Computed values

Q: What does r2SCAN give for Mg$_{3}$TeO$_{6}$ (space group R3, no. 146)?
A: The crystal density is 4.65 g/cc and the atomization energy per atom is 4.77 eV/atom.
Experiment gives Mg3TeO6 (R-3) a density of 4.45 g/cm³ (single crystal, X-ray density, X-ray diffraction).

Q: What does PBEsol give for MgHf$_{2}$RuRh$_{2}$ (space group P4/mmm, no. 123)?
A: The ρ(300 K) for 8 nm × 8 nm wire is 58.1 uOhm cm.

Q: What does r2SCAN+rVV10 give for ThCr2Si2-type ScCo$_{2}$Si$_{2}$?
A: The crystal density is 5.47 g/cc, the energy relative to competing phases is -52 meV per atom, the atomization energy per atom is 5.50 eV/atom and the electronic DOS g(E$_{F}$) is 0.41 per eV per atom.

Q: What does r2SCAN give for PtAuSn$_{2}$ (space group P$\bar{3}$m1, no. 164)?
A: The magnetization M is 0.00 μB per atom.

Task: estimate the r2SCAN result for TiVB2P (space group P3m1).
Answer: cell volume per atom 10.4 Å³ per atom

Task: estimate the r2SCAN+rVV10 result for rock-salt TmSb (remark: 4f moments left out).
Answer: magnetization M 0.00 μB per atom

Q: What does r2SCAN give for Na$_{3}$Ir$_{4}$As$_{4}$ (space group I$\bar{4}$3m, no. 217)?
A: The formation energy is -0.42 eV/atom.

Task: estimate the GW (G0W0@r2SCAN) result for TlCl (space group Pm-3m) (start: r²SCAN).
Answer: computed bandgap 3.64 eV
In the lab, TlCl (Pm-3m) shows a band gap of 3.22 eV (indirect).